Relaxed structures from a DFT study of interstitial F in GaAlSb2 (P-4m2)

They can include metastable forms and reference structures, such as a clean host or a free molecule. Learned potentials proposed many of the starting structures, and made any amorphous part.

A periodic cell (Al24FGa24Sb48, charge +1), relaxed in r2SCAN+rVV10:
97
Lattice="8.6766 0 -12.2576 4.3383 13.0149 -6.1288 8.6766 4.3383 12.2576" pbc="T T T"
Al 10.841 10.851 -15.314
Sb 10.829 8.683 -13.778
Sb 10.835 13.02 -13.782
Sb 15.169 13.022 -13.797
Ga 12.997 8.672 -12.259
Ga 13.001 13.006 -12.262
Ga 8.674 0.007 -12.238
Sb 8.665 2.178 -10.726
Sb 8.656 6.507 -10.745
Sb 13.004 6.502 -10.742
Sb 8.673 10.846 -10.741
Sb 13.012 10.841 -10.742
Sb 17.324 15.253 -10.665
Al 10.833 2.187 -9.191
Al 10.829 6.501 -9.213
Al 10.843 10.838 -9.206
Al 15.179 10.848 -9.206
Al 15.136 15.173 -9.16
Al 6.559 10.881 -9.132
Sb 6.483 4.345 -7.658
Sb 10.824 4.347 -7.654
Sb 6.478 8.664 -7.672
Sb 10.83 8.664 -7.677
Sb 15.21 8.675 -7.681
Sb 10.837 13.014 -7.674
Sb 6.516 13.049 -7.615
Sb 15.178 13.001 -7.647
Ga 8.648 8.633 -6.173
Ga 13.029 8.624 -6.209
Ga 4.336 0.004 -6.124
Ga 8.649 4.329 -6.141
Ga 12.978 4.362 -6.124
Ga 4.335 8.68 -6.113
Ga 8.698 13.017 -6.127
Ga 12.991 12.993 -6.149
Ga 17.34 13.029 -6.114
Sb 8.632 10.808 -4.661
Sb 13.063 10.779 -4.699
Sb 4.327 2.172 -4.607
Sb 8.666 2.162 -4.618
Sb 4.326 6.507 -4.602
Sb 8.662 6.49 -4.618
Sb 13.011 6.515 -4.607
Sb 4.335 10.852 -4.595
Sb 17.339 10.87 -4.585
Sb 13.023 15.163 -4.612
Sb 17.347 15.196 -4.593
Al 10.86 10.476 -3.304
Al 2.17 2.181 -3.056
Al 6.499 2.173 -3.078
Al 10.832 6.421 -3.087
Al 6.499 6.499 -3.072
Al 15.176 6.51 -3.061
Al 6.508 10.832 -3.06
Al 15.157 10.842 -3.061
Al 19.516 10.855 -3.058
Al 15.179 15.206 -3.055
F 11.004 11.86 -2.241
Sb 2.157 4.348 -1.522
Sb 6.499 4.333 -1.53
Sb 10.835 4.306 -1.499
Sb 15.173 4.363 -1.493
Sb 10.827 8.548 -1.522
Sb 6.487 8.664 -1.527
Sb 15.177 8.679 -1.524
Sb 15.155 13.03 -1.531
Sb 10.833 13.629 -1.093
Ga 4.329 4.341 -0.015
Ga 8.658 4.331 -0.001
Ga 13.002 4.354 0.025
Ga 8.65 8.662 -0.016
Ga 13.005 8.672 -0.021
Ga 17.345 8.677 0.001
Ga 17.333 13.013 -0.005
Ga 8.547 13.059 0.113
Ga 13.122 13.117 0.154
Sb 4.319 2.174 1.52
Sb 8.676 6.5 1.518
Sb 13.002 6.527 1.537
Sb 8.687 10.833 1.523
Sb 12.979 10.849 1.507
Sb 13.049 15.296 1.631
Al 6.502 2.333 3.003
Al 6.506 6.532 3.035
Al 15.159 10.84 3.042
Al 10.835 6.529 3.074
Al 15.174 6.513 3.071
Al 10.84 10.865 3.085
Al 10.838 15.209 3.113
Sb 10.842 4.357 4.61
Sb 10.833 8.694 4.617
Sb 10.837 13.027 4.626
Sb 6.501 4.415 4.651
Ga 8.692 4.388 6.147
Ga 8.67 8.707 6.144
Ga 13.004 8.68 6.134
Sb 8.674 6.542 7.668

A periodic cell (Al24FGa24Sb48, atomic moments summing to 0.5 μB), relaxed in r2SCAN+rVV10 with forces of up to 0.21 eV/Å left:
97
Lattice="8.6766 0 -12.2576 4.3383 13.0149 -6.1288 8.6766 4.3383 12.2576" pbc="T T T"
Al 10.842 6.519 -15.314
Sb 10.839 8.689 -13.777
Sb 10.831 13.02 -13.777
Sb 15.17 13.011 -13.791
Ga 13.006 8.676 -12.259
Ga 13.003 13.008 -12.264
Ga 8.671 0.007 -12.238
Sb 8.672 2.177 -10.721
Sb 8.663 6.505 -10.737
Sb 13.011 6.509 -10.742
Sb 8.677 10.842 -10.734
Sb 13.018 10.845 -10.737
Sb 17.294 15.232 -10.656
Al 6.5 2.175 -9.184
Al 10.843 2.178 -9.183
Al 10.84 6.494 -9.208
Al 10.848 10.833 -9.201
Al 15.187 10.872 -9.202
Al 6.561 10.896 -9.123
Sb 6.485 8.666 -7.675
Sb 10.839 8.656 -7.67
Sb 15.207 8.71 -7.674
Sb 10.837 13.009 -7.666
Sb 6.501 4.34 -7.645
Sb 10.845 4.341 -7.645
Sb 15.175 13.024 -7.646
Sb 6.525 13.057 -7.599
Ga 8.65 8.633 -6.17
Ga 13.036 8.624 -6.19
Ga 8.672 4.326 -6.129
Ga 13.017 4.335 -6.124
Ga 4.334 8.676 -6.125
Ga 8.699 13.02 -6.105
Ga 12.996 12.993 -6.141
Ga 17.342 13.025 -6.119
Sb 8.636 10.798 -4.66
Sb 13.059 10.779 -4.691
Sb 4.324 2.169 -4.604
Sb 8.661 2.159 -4.607
Sb 4.331 6.506 -4.602
Sb 8.671 6.49 -4.61
Sb 13.013 6.499 -4.611
Sb 4.337 10.846 -4.599
Sb 17.346 10.863 -4.588
Sb 13.014 15.162 -4.606
Sb 17.343 15.191 -4.591
Al 10.861 10.55 -3.272
Al 2.164 2.183 -3.053
Al 6.495 2.169 -3.069
Al 10.841 6.435 -3.075
Al 6.504 6.496 -3.067
Al 15.174 6.509 -3.059
Al 6.51 10.83 -3.062
Al 15.162 10.84 -3.064
Al 15.172 15.194 -3.052
Al 19.517 15.192 -3.061
Al 10.79 2.19 -3.015
F 10.978 11.919 -2.26
Sb 6.506 4.333 -1.519
Sb 10.824 4.326 -1.481
Sb 2.165 4.351 -1.517
Sb 15.174 4.351 -1.501
Sb 10.841 8.575 -1.535
Sb 6.498 8.663 -1.525
Sb 15.178 8.676 -1.52
Sb 15.165 13.016 -1.525
Sb 10.83 13.856 -0.924
Ga 4.337 4.335 -0.001
Ga 8.66 4.337 0.026
Ga 13.006 4.348 0.024
Ga 8.674 8.669 -0.02
Ga 13.005 8.67 -0.013
Ga 17.348 8.676 0.003
Ga 17.339 13.01 -0.007
Ga 8.573 13.048 0.09
Ga 13.094 13.081 0.117
Sb 4.338 2.175 1.538
Sb 8.674 6.518 1.524
Sb 13.006 6.52 1.539
Sb 8.679 10.833 1.518
Sb 12.992 10.839 1.514
Sb 13.071 15.258 1.626
Al 6.512 2.314 3.042
Al 6.509 6.579 3.044
Al 15.163 10.832 3.049
Al 10.835 6.52 3.077
Al 10.837 10.858 3.074
Al 10.837 15.203 3.081
Sb 10.829 4.349 4.615
Sb 6.511 4.452 4.611
Sb 10.837 8.69 4.617
Sb 10.835 13.025 4.614
Ga 13.002 4.336 6.133
Ga 8.672 8.696 6.145
Ga 13.009 8.676 6.134
Ga 8.669 4.359 6.153
Sb 8.671 6.528 7.666

A periodic cell (Al24FGa24Sb48, charge +1), relaxed in r2SCAN+rVV10 with forces of up to 0.18 eV/Å left:
97
Lattice="8.6766 0 -12.2576 4.3383 13.0149 -6.1288 8.6766 4.3383 12.2576" pbc="T T T"
Ga 13.017 13.016 -18.357
Al 10.85 10.837 -15.306
Sb 10.847 8.671 -13.768
Sb 10.847 13.011 -13.771
Sb 15.183 13.022 -13.785
Ga 13.014 13.006 -12.25
Ga 8.674 4.341 -12.247
Ga 8.683 8.671 -12.246
Ga 13.01 8.662 -12.241
Ga 8.684 13.015 -12.244
Sb 8.671 2.181 -10.721
Sb 8.668 6.51 -10.723
Sb 13.012 6.489 -10.722
Sb 8.682 10.847 -10.73
Sb 13.028 10.838 -10.732
Sb 17.299 15.261 -10.615
Al 6.504 2.162 -9.182
Al 10.835 2.177 -9.186
Al 10.841 6.497 -9.191
Al 10.855 10.828 -9.202
Al 15.211 10.806 -9.223
Al 6.571 10.862 -9.118
Al 15.116 15.133 -9.123
Sb 6.484 4.339 -7.659
Sb 15.203 8.646 -7.664
Sb 6.494 8.651 -7.652
Sb 10.848 8.668 -7.654
Sb 10.842 13.007 -7.673
Sb 10.834 4.336 -7.644
Sb 15.189 12.948 -7.64
Sb 6.517 13.037 -7.609
Ga 8.668 8.632 -6.153
Ga 13.032 8.672 -6.158
Ga 12.998 12.993 -6.157
Ga 8.653 4.329 -6.14
Ga 12.983 4.335 -6.11
Ga 4.342 8.675 -6.107
Ga 8.702 13.013 -6.135
Ga 17.351 13.014 -6.114
Sb 4.333 2.179 -4.604
Sb 8.667 2.168 -4.607
Sb 4.337 6.51 -4.59
Sb 8.675 6.485 -4.61
Sb 13.03 6.512 -4.619
Sb 4.345 10.85 -4.582
Sb 8.651 10.823 -4.637
Sb 13.03 10.836 -4.623
Sb 17.338 10.862 -4.585
Sb 13.065 15.181 -4.647
Sb 17.359 15.187 -4.592
Al 10.836 10.463 -3.217
Al 2.174 2.164 -3.058
Al 6.501 2.167 -3.072
Al 10.854 6.348 -3.102
Al 6.512 6.494 -3.066
Al 15.182 6.5 -3.057
Al 19.516 10.847 -3.062
Al 15.196 15.192 -3.053
Al 6.517 10.826 -3.048
Al 15.172 10.84 -3.043
F 10.85 11.607 -1.877
Sb 2.15 4.34 -1.53
Sb 6.503 4.333 -1.524
Sb 10.839 4.272 -1.478
Sb 15.179 4.359 -1.482
Sb 10.831 8.45 -1.523
Sb 6.492 8.658 -1.516
Sb 15.181 8.672 -1.515
Sb 15.181 13.029 -1.513
Sb 10.844 13.63 -1.142
Ga 4.323 4.347 -0.029
Ga 13.01 4.348 0.035
Ga 8.664 4.367 0
Ga 8.66 8.643 -0.016
Ga 13.001 8.656 -0.017
Ga 8.56 13.113 0.126
Ga 13.122 13.129 0.139
Sb 4.306 2.178 1.501
Sb 8.714 10.842 1.49
Sb 12.976 10.857 1.493
Sb 8.662 6.507 1.559
Sb 13.004 6.525 1.553
Sb 13.061 15.282 1.654
Al 6.521 2.254 2.912
Al 15.158 10.835 3.041
Al 6.496 6.465 3.079
Al 10.837 6.514 3.086
Al 10.846 10.859 3.08
Al 10.839 15.202 3.123
Sb 10.853 4.34 4.619
Sb 10.838 8.69 4.617
Sb 10.847 13.02 4.628
Sb 6.52 4.289 4.672
Ga 8.674 8.693 6.143
Ga 13.007 8.685 6.136
Ga 8.719 4.358 6.169
Sb 8.676 6.534 7.67

A periodic cell (Al24FGa24Sb48, charge +1), relaxed in r2SCAN+rVV10 with forces of up to 0.14 eV/Å left:
97
Lattice="8.6766 0 -12.2576 4.3383 13.0149 -6.1288 8.6766 4.3383 12.2576" pbc="T T T"
Al 10.834 6.527 -15.279
Sb 10.837 8.698 -13.755
Sb 10.845 13.009 -13.785
Sb 15.168 13.015 -13.797
Ga 13.014 13.014 -12.263
Ga 8.666 8.68 -12.239
Ga 13.01 8.681 -12.241
Sb 8.663 2.183 -10.726
Sb 8.678 6.51 -10.727
Sb 13.02 6.518 -10.722
Sb 8.662 10.86 -10.725
Sb 13.009 10.857 -10.73
Sb 17.346 15.168 -10.743
Al 10.84 2.17 -9.201
Al 6.51 6.521 -9.195
Al 10.848 6.5 -9.191
Al 10.838 10.836 -9.197
Al 15.174 10.855 -9.194
Al 15.18 15.177 -9.208
Sb 10.846 4.334 -7.655
Sb 6.515 4.352 -7.664
Sb 6.51 8.685 -7.654
Sb 10.848 8.673 -7.657
Sb 15.201 8.685 -7.665
Sb 10.823 13.011 -7.67
Sb 15.163 13.019 -7.656
Sb 6.495 13.028 -7.647
Ga 8.684 4.337 -6.132
Ga 13.011 4.327 -6.131
Ga 4.359 8.704 -6.122
Ga 8.681 8.679 -6.132
Ga 13.021 8.665 -6.142
Ga 8.667 13.021 -6.134
Ga 12.986 13 -6.148
Ga 17.308 13.029 -6.118
Ga 4.448 4.405 -6.034
Sb 4.298 2.165 -4.644
Sb 8.668 2.171 -4.614
Sb 8.675 6.513 -4.614
Sb 13.024 6.502 -4.619
Sb 12.996 10.838 -4.623
Sb 4.33 10.869 -4.603
Sb 8.663 10.855 -4.615
Sb 12.997 15.165 -4.629
Sb 17.354 15.199 -4.619
Sb 4.358 6.59 -4.53
Sb 17.282 10.953 -4.476
Al 6.481 2.145 -3.109
Al 2.165 2.183 -3.054
Al 10.851 6.5 -3.088
Al 15.2 6.487 -3.1
Al 6.502 10.842 -3.072
Al 10.832 10.844 -3.084
Al 15.173 15.05 -3.11
Al 10.841 15.178 -3.075
Al 19.514 15.178 -3.07
Al 6.546 6.518 -3.026
Al 15.094 10.82 -2.996
Sb 6.47 4.305 -1.56
Sb 10.837 8.673 -1.551
Sb 2.159 4.347 -1.508
Sb 10.846 4.336 -1.547
Sb 15.186 4.331 -1.538
Sb 15.174 8.629 -1.52
Sb 6.499 8.693 -1.506
Sb 10.836 13.012 -1.537
Sb 15.159 12.974 -1.483
Ga 8.646 4.274 -0.077
Ga 4.335 4.343 0.008
Ga 13.015 4.346 -0.026
Ga 17.342 4.352 -0.001
Ga 8.684 8.666 -0.026
Ga 12.989 8.662 -0.027
Ga 17.339 8.678 0.005
Ga 8.662 13.015 -0.034
Ga 12.986 13.047 -0.001
Ga 17.343 17.332 -0.036
Sb 8.619 6.451 1.427
Sb 4.333 2.176 1.52
Sb 13.018 6.513 1.515
Sb 8.645 10.842 1.495
Sb 13.044 10.848 1.485
Sb 12.997 15.2 1.545
Al 10.793 6.131 2.871
Al 10.848 10.96 2.932
Al 6.523 6.492 3.064
Al 15.173 6.499 3.074
Al 10.826 15.179 3.061
Al 15.173 15.196 3.07
F 10.564 7.359 4.11
Sb 10.83 4.146 4.595
Sb 6.495 4.329 4.6
Sb 10.837 13.018 4.65
Sb 10.841 9.289 4.99
Ga 8.661 4.326 6.105
Ga 8.561 8.805 6.276
Sb 8.707 6.522 7.619

A periodic cell (Al12FGa12Sb24, charge +1), relaxed in r2SCAN+rVV10 with forces of up to 0.39 eV/Å left:
49
Lattice="-4.3383 -8.6766 -6.1288 4.3383 -8.6766 6.1288 -8.6766 4.3383 6.1288" pbc="T T T"
Ga -4.362 -8.67 -6.065
Al -6.492 -6.521 -3.044
Sb -2.053 -8.582 -1.618
Sb -2.151 -12.931 -1.476
Sb -6.522 -8.7 -1.535
Sb -6.521 -4.356 -1.521
Sb -2.155 -4.295 -1.493
Ga -4.26 -8.607 -0.173
Ga -8.667 -8.656 0.024
Ga -4.345 -4.381 0.005
Ga -8.672 -4.316 0.028
Ga -0.046 -12.961 0.143
Sb -3.738 -10.924 1.032
Sb -4.352 -6.571 1.522
Sb -8.657 -6.492 1.531
Sb 0.024 -6.479 1.53
Sb -4.338 -2.211 1.516
Sb -8.621 -2.127 1.505
Sb 0.02 -15.173 1.571
Sb 0.121 -10.772 1.576
Sb 0.007 -2.17 1.551
F -5.218 -10.499 2.574
Al -2.164 -6.521 3.029
Al -10.777 -2.057 3.029
Al -2.022 -10.861 3.092
Al -10.826 -6.458 3.062
Al -6.513 -6.512 3.092
Al 2.167 -6.459 3.099
Al -2.171 -2.18 3.054
Al -6.482 -2.146 3.081
Al -6.777 -10.788 3.361
Sb -2.196 -8.667 4.571
Sb 2.173 -8.618 4.638
Sb -2.243 -4.355 4.567
Sb -6.478 -4.321 4.599
Sb -6.488 0.018 4.617
Sb -6.53 -13.045 4.676
Sb -6.594 -8.574 4.754
Ga -4.338 -8.65 6.129
Ga -0.024 -8.732 6.118
Ga -0.091 -4.519 6.057
Ga -8.631 -4.305 6.133
Ga -8.654 0.019 6.142
Ga -4.354 -4.345 6.173
Sb 0.01 -6.582 7.678
Sb -4.296 -6.505 7.676
Sb -4.353 -2.15 7.667
Al -2.151 -6.494 9.219
Al -6.416 -6.455 9.258

A periodic cell (Al24FGa24Sb48, charge +1), relaxed in r2SCAN+rVV10:
97
Lattice="8.6766 0 -12.2576 4.3383 13.0149 -6.1288 8.6766 4.3383 12.2576" pbc="T T T"
Sb 10.839 8.674 -13.799
Sb 10.865 13.007 -13.799
Sb 15.18 13.016 -13.792
Ga 8.683 8.673 -12.267
Ga 12.998 8.671 -12.267
Ga 8.717 13 -12.267
Ga 13.023 13.008 -12.261
Sb 12.995 6.496 -10.758
Sb 8.669 2.172 -10.731
Sb 8.687 6.506 -10.747
Sb 8.689 10.84 -10.744
Sb 13.007 10.838 -10.743
Sb 17.353 15.168 -10.735
Al 10.839 2.173 -9.193
Al 6.52 6.514 -9.206
Al 10.848 6.509 -9.195
Al 6.524 10.837 -9.207
Al 10.851 10.848 -9.192
Al 15.17 10.846 -9.197
Al 15.198 15.177 -9.185
Sb 6.532 4.345 -7.67
Sb 10.848 4.342 -7.657
Sb 6.515 8.675 -7.662
Sb 10.849 8.676 -7.655
Sb 15.161 8.661 -7.669
Sb 6.488 13.005 -7.673
Sb 10.841 13.016 -7.652
Sb 15.169 13.007 -7.646
Ga 8.688 4.339 -6.13
Ga 13.001 4.316 -6.118
Ga 4.374 4.36 -6.148
Ga 4.348 8.679 -6.139
Ga 8.68 8.672 -6.133
Ga 13.006 8.688 -6.115
Ga 8.661 13.008 -6.144
Ga 13.004 13.013 -6.123
Ga 17.32 13.005 -6.105
Sb 4.475 2.173 -4.649
Sb 8.719 2.166 -4.62
Sb 4.34 6.512 -4.615
Sb 8.66 6.506 -4.609
Sb 12.972 6.502 -4.617
Sb 4.348 10.847 -4.621
Sb 8.667 10.841 -4.618
Sb 12.998 10.85 -4.598
Sb 17.337 10.818 -4.587
Sb 12.999 15.184 -4.605
Sb 17.334 15.171 -4.579
F 16.416 6.829 -3.562
Al 2.358 2.152 -3.07
Al 6.589 2.173 -3.051
Al 6.5 6.509 -3.063
Al 10.811 6.508 -3.056
Al 6.506 10.847 -3.069
Al 10.825 10.842 -3.066
Al 15.151 10.837 -3.05
Al 10.817 15.164 -3.088
Al 15.163 15.175 -3.064
Al 19.532 15.179 -3.082
Al 14.865 6.56 -2.786
Sb 2.126 4.328 -1.557
Sb 6.492 4.342 -1.523
Sb 10.821 4.334 -1.523
Sb 15.14 4.302 -1.47
Sb 6.485 8.679 -1.529
Sb 10.81 8.68 -1.516
Sb 10.824 13.011 -1.529
Sb 15.185 13.019 -1.523
Sb 15.057 8.77 -1.382
Ga 4.305 4.322 -0.022
Ga 8.655 4.336 0.003
Ga 12.961 4.315 0.03
Ga 17.342 4.352 0.006
Ga 8.643 8.677 -0.004
Ga 17.316 8.666 -0.001
Ga 8.66 13.005 -0.005
Ga 13.001 13.006 -0.029
Ga 12.897 8.722 0.106
Sb 4.312 2.16 1.503
Sb 8.667 6.508 1.517
Sb 13 6.496 1.534
Sb 8.659 10.844 1.521
Sb 13.009 15.143 1.544
Sb 12.992 10.902 1.564
Al 6.492 6.503 3.033
Al 10.832 6.513 3.052
Al 15.177 6.508 3.063
Al 10.823 10.924 3.057
Al 10.825 15.184 3.071
Sb 10.918 8.722 4.529
Sb 6.459 4.33 4.569
Sb 10.872 4.348 4.603
Sb 10.823 13.041 4.644
Ga 8.627 4.19 6.046
Ga 8.72 8.775 5.989
Sb 9.232 6.476 7.205
Al 10.851 10.842 9.178

A periodic cell (Al12FGa12Sb24, charge +1), relaxed in HSE06 with forces of up to 0.21 eV/Å left:
49
Lattice="-4.3383 -8.6766 -6.1288 4.3383 -8.6766 6.1288 -8.6766 4.3383 6.1288" pbc="T T T"
Al -6.51 -6.48 -3.07
F -1.994 -9.84 -2.256
Sb -6.471 -8.682 -1.595
Sb -2.165 -13.118 -1.5
Sb -6.506 -4.324 -1.535
Sb -2.191 -4.304 -1.508
Sb -2.167 -8.042 -1.126
Ga -8.691 -4.364 -0.032
Ga -4.365 -4.295 0.022
Ga -4.453 -8.593 0.113
Sb -8.612 -6.587 1.412
Sb -0.022 -15.175 1.501
Sb -4.305 -10.825 1.519
Sb -0.01 -10.829 1.514
Sb -8.653 -2.193 1.49
Sb -0.015 -2.189 1.462
Sb -4.324 -2.134 1.532
Sb -4.363 -6.414 1.608
Sb 0.05 -6.403 1.617
Al -10.809 -6.893 2.813
Al -6.494 -10.844 3.037
Al -6.502 -2.166 3.048
Al -2.139 -2.194 3.044
Al -10.845 -2.029 2.955
Al -2.154 -10.824 3.077
Al -6.559 -6.506 3.1
Al -2.156 -6.484 3.099
Sb -6.506 -13.013 4.565
Sb -6.504 -8.69 4.586
Sb -2.153 -8.662 4.6
Sb 2.175 -8.714 4.609
Sb -6.531 -4.315 4.597
Sb -2.183 -4.323 4.612
Sb -6.5 -0.007 4.562
Ga -4.298 -0.07 6.042
Ga -8.655 -13.008 6.106
Ga -8.661 -8.661 6.115
Ga -4.333 -8.687 6.11
Ga 0.009 -8.645 6.136
Ga -4.358 -4.36 6.129
Ga -0.016 -4.319 6.125
Ga -8.662 -0.004 6.084
Ga -8.569 -4.231 6.268
Sb -4.343 -6.531 7.642
Sb -4.32 -2.188 7.628
Sb 0 -6.479 7.654
Al -6.507 -6.498 9.173
Al -2.175 -6.508 9.176
Al -6.44 -2.223 9.219

A periodic cell (Al12FGa12Sb24, net moment 1 μB), relaxed in HSE06 with forces of up to 0.52 eV/Å left:
49
Lattice="-4.3383 -8.6766 -6.1288 4.3383 -8.6766 6.1288 -8.6766 4.3383 6.1288" pbc="T T T"
Al -6.501 -6.502 -3.074
F -2.025 -9.769 -2.28
Sb -6.475 -8.703 -1.592
Sb -2.18 -4.251 -1.562
Sb -2.137 -13.061 -1.499
Sb -6.498 -4.338 -1.545
Sb -2.18 -7.815 -0.925
Ga -8.68 -4.373 -0.037
Ga -12.999 -4.342 -0.007
Ga -4.336 -4.342 0.002
Ga -4.433 -8.644 0.095
Ga 0.073 -8.601 0.121
Sb -8.617 -6.593 1.409
Sb -0.018 -2.213 1.449
Sb 0.002 -15.188 1.518
Sb -4.319 -10.863 1.52
Sb 0.014 -10.834 1.527
Sb -8.669 -2.204 1.491
Sb -4.33 -2.172 1.514
Sb -4.401 -6.456 1.608
Sb 0.07 -6.429 1.62
Al -10.813 -6.803 2.832
Al -6.5 -10.856 3.042
Al -6.509 -2.178 3.039
Al -2.144 -2.202 3.029
Al -10.836 -2.055 3.01
Al -2.152 -10.842 3.062
Al -6.571 -6.489 3.11
Al -2.165 -6.497 3.058
Sb -6.512 -13.025 4.571
Sb -6.505 -8.692 4.585
Sb -2.157 -8.67 4.583
Sb 2.182 -8.656 4.605
Sb -6.541 -4.314 4.611
Sb -2.171 -4.34 4.591
Sb -6.515 -0.016 4.559
Ga -4.306 -0.075 6.035
Ga -8.648 -8.67 6.143
Ga -4.33 -8.701 6.106
Ga 0.005 -8.676 6.125
Ga -4.346 -4.361 6.108
Ga -0.001 -4.346 6.111
Ga -8.693 -0.034 6.077
Sb -4.336 -6.528 7.628
Sb 0.007 -6.507 7.644
Sb -4.322 -2.193 7.625
Al -2.171 -6.517 9.169
Al -6.491 -6.436 9.179
Al -6.435 -2.158 9.234

A periodic cell (Al12FGa12Sb24, charge -1), relaxed in HSE06 with forces of up to 0.17 eV/Å left:
49
Lattice="-4.3383 -8.6766 -6.1288 4.3383 -8.6766 6.1288 -8.6766 4.3383 6.1288" pbc="T T T"
Al -6.531 -6.513 -3.071
Sb -2.189 -12.819 -1.668
Sb -2.178 -4.53 -1.672
Sb -6.489 -4.345 -1.554
Sb -6.516 -8.686 -1.523
Sb -2.199 -8.673 -1.227
Ga -0.099 -12.982 -0.05
Ga -4.284 -4.359 -0.057
Ga -0.078 -4.371 -0.064
Ga -4.292 -13 -0.047
Ga -8.632 -4.345 -0.007
Ga -4.432 -8.68 0.137
Ga 0.034 -8.662 0.134
Sb -0.085 -15.159 1.466
Sb -8.636 -6.518 1.521
Sb -8.64 -2.171 1.517
Sb -4.342 -2.195 1.508
Sb -0.089 -2.215 1.481
Sb -4.382 -10.888 1.579
Sb 0.006 -10.871 1.558
Sb -4.369 -6.469 1.574
Sb 0.007 -6.464 1.572
F -10.913 -4.344 1.97
Al -10.882 -6.057 2.883
Al -10.886 -2.609 2.886
Al -6.541 -10.879 3.118
Al 2.151 -10.918 3.116
Al -2.179 -10.843 3.07
Al -6.523 -6.5 3.115
Al -2.181 -6.497 3.085
Al 2.157 -6.431 3.121
Al -6.498 -2.169 3.069
Al -2.197 -2.189 3.074
Sb -6.535 -13.038 4.647
Sb -6.535 -8.685 4.626
Sb -2.196 -8.674 4.608
Sb 2.111 -8.678 4.555
Sb -6.541 -4.324 4.634
Sb -2.194 -4.339 4.631
Sb -6.513 0.001 4.602
Ga -0.019 -8.68 6.136
Ga 4.244 -8.691 6.128
Ga -4.348 -0.013 6.144
Ga -4.361 -8.671 6.151
Ga -4.366 -4.343 6.165
Sb -0.015 -6.494 7.637
Sb -4.363 -6.512 7.684
Sb -4.36 -2.172 7.685
Al -2.174 -6.494 9.199

A periodic cell (Al12FGa12Sb24, charge +1), relaxed in DD-RSH-CAM with forces of up to 0.25 eV/Å left:
49
Lattice="-4.3383 -8.6766 -6.1288 4.3383 -8.6766 6.1288 -8.6766 4.3383 6.1288" pbc="T T T"
Al -6.505 -6.478 -3.071
F -2.015 -9.835 -2.232
Sb -6.478 -8.679 -1.598
Sb -2.164 -13.106 -1.505
Sb -6.509 -4.322 -1.541
Sb -2.187 -4.299 -1.518
Sb -2.162 -8.061 -1.136
Ga -8.695 -4.367 -0.034
Ga -4.364 -4.295 0.016
Ga -4.455 -8.604 0.107
Sb -8.624 -6.582 1.425
Sb -0.018 -15.172 1.506
Sb -4.304 -10.831 1.525
Sb -0.004 -10.834 1.524
Sb -8.651 -2.198 1.495
Sb -0.02 -2.182 1.475
Sb -4.33 -2.138 1.538
Sb -4.362 -6.42 1.603
Sb 0.048 -6.406 1.62
Al -10.822 -6.858 2.834
Al -6.495 -10.845 3.034
Al -2.146 -2.191 3.046
Al -10.841 -2.027 2.958
Al -2.153 -10.824 3.078
Al -6.556 -6.506 3.094
Al -2.158 -6.489 3.093
Al -6.507 -2.167 3.052
Sb -6.506 -13.015 4.554
Sb -6.499 -8.689 4.574
Sb -2.155 -8.663 4.595
Sb 2.178 -8.707 4.603
Sb -6.527 -4.32 4.588
Sb -2.179 -4.325 4.6
Sb -6.5 -0.005 4.557
Ga -8.652 -13.004 6.106
Ga -8.655 -8.657 6.111
Ga -4.333 -8.69 6.11
Ga 0.007 -8.651 6.135
Ga -4.352 -4.363 6.124
Ga -0.015 -4.325 6.125
Ga -4.305 -0.069 6.051
Ga -8.66 -0.001 6.087
Ga -8.56 -4.242 6.271
Sb -4.338 -6.532 7.644
Sb -4.321 -2.192 7.633
Sb 0.007 -6.486 7.659
Al -6.498 -6.492 9.174
Al -2.17 -6.51 9.172
Al -6.441 -2.214 9.221

A periodic cell (Al12FGa12Sb24, net moment 1 μB), relaxed in DD-RSH-CAM with forces of up to 0.42 eV/Å left:
49
Lattice="-4.3383 -8.6766 -6.1288 4.3383 -8.6766 6.1288 -8.6766 4.3383 6.1288" pbc="T T T"
Al -6.501 -6.5 -3.074
F -2.026 -9.765 -2.29
Sb -6.475 -8.701 -1.598
Sb -2.179 -4.249 -1.574
Sb -2.142 -13.057 -1.504
Sb -6.498 -4.337 -1.547
Sb -2.18 -7.828 -0.942
Ga -8.68 -4.374 -0.033
Ga -4.331 -4.343 0
Ga -4.435 -8.645 0.092
Ga 0.072 -8.611 0.117
Sb -8.62 -6.591 1.422
Sb -0.001 -15.192 1.517
Sb -4.316 -10.859 1.525
Sb 0.01 -10.839 1.529
Sb -8.668 -2.204 1.496
Sb -4.329 -2.172 1.521
Sb -0.011 -2.218 1.458
Sb -4.395 -6.461 1.606
Sb 0.065 -6.439 1.618
Al -10.813 -6.781 2.853
Al -6.498 -10.854 3.042
Al -6.509 -2.177 3.04
Al -2.142 -2.2 3.028
Al -10.839 -2.054 3.006
Al -2.152 -10.84 3.067
Al -6.565 -6.488 3.107
Al -2.166 -6.5 3.059
Sb -6.509 -13.022 4.566
Sb -6.506 -8.69 4.579
Sb -2.159 -8.67 4.585
Sb 2.18 -8.657 4.601
Sb -6.541 -4.316 4.603
Sb -2.171 -4.339 4.584
Sb -6.508 -0.015 4.556
Ga -4.303 -0.073 6.042
Ga -8.65 -8.673 6.138
Ga -4.333 -8.7 6.109
Ga 0.004 -8.674 6.128
Ga -4.345 -4.36 6.107
Ga -0.003 -4.343 6.115
Ga -8.69 -0.039 6.074
Ga -8.66 4.328 6.121
Sb -4.335 -6.525 7.633
Sb -4.322 -2.194 7.634
Sb 0.005 -6.506 7.652
Al -2.171 -6.515 9.172
Al -6.494 -6.435 9.177
Al -6.442 -2.158 9.235
